We ran MACE-MPA-0 (machine-learned potential) on the lead selenide PbSe [P6_3/mmc] and found that its bulk modulus is 43 GPa. Experiment gives PbSe (cubic, Fm-3m) a bulk modulus of 54 GPa (from single-crystal elastic constants).
When the (100) face of FeIr2Pt intermetallic [I-4m2] (t_film = 7.6 Å) is calculated with MS-PBEl, the work function is 5.18 eV.